Within HISS, O-vacancy defect near the interface between HfO₂ and Si(001) (6.5 Å into the amorphous HfO2 from interface 1, the upper (001) face of Si against HfO2, total charge 0, reaction: the O vacancy + H2 → 2 H on its cations) (remark: one path at one site in one model; the start was held apart, and is no minimum; the H2 is bound to the site; not checked against measurements) is found to have an energy of the initial state relative to the neutral site alone and H2 in the gas of 0.77 eV.
Within r²SCAN, an intact Ge–O bond near the interface between GeO₂ and Ge(001) (1.4 Å into the amorphous GeO2 from interface 1, total charge 0, reaction: Ge-O + H2 → Ge-H + H-O) (remark: one path at one site in one model; may include a change elsewhere in the stack; not checked against measurements) is found to have an energy of the initial state relative to the neutral site alone and H2 in the gas of 0.11 eV, an energy of the transition state relative to the neutral site alone and H2 in the gas of 1.63 eV and an energy of the final state relative to the neutral site alone and H2 in the gas of -0.07 eV.
Within r²SCAN, Al₂SiO₅/GaN(0001) interface with a nearby oxygen vacancy (2.4 Å into the amorphous Al2SiO5 from interface 1, the Ga face, (0001), of GaN against Al2SiO5, total charge 0, reaction: Si-Si + H2 → Si-H + H-Si) (remark: one path at one site in one model; the reactants have a lower arrangement; not checked against measurements) is found to have an energy of the initial state relative to the neutral site alone and H2 in the gas of 1.14 eV.
Within r2SCAN+rVV10, an interfacial O vacancy in the SiO₂/Si(001) model 3 (0.9 Å into the Si from interface 1, total charge 0, reaction: Si-Si + H2 → Si-H + H-Si) (remark: one path at one site in one model; not checked against measurements) is found to have an energy of the initial state relative to the neutral site alone and H2 in the gas of 0.03 eV, an energy of the transition state relative to the neutral site alone and H2 in the gas of 1.50 eV and an energy of the final state relative to the neutral site alone and H2 in the gas of -0.51 eV.
Within r²SCAN, a V_O centre in the near-interface region of Al₂O₃ on cation-terminated In₀.₅Ga₀.₅As(001) (1.0 Å into the amorphous Al2O3 from interface 1, the upper cation-terminated (001) face of In0.5Ga0.5As against Al2O3, total charge 0, reaction: the O vacancy + H2 → 2 H on its cations) (remark: one path at one site in one model; not checked against measurements) is found to have an energy of the initial state relative to the neutral site alone and H2 in the gas of 0.57 eV, an energy of the transition state relative to the neutral site alone and H2 in the gas of 0.87 eV and an energy of the final state relative to the neutral site alone and H2 in the gas of -0.83 eV.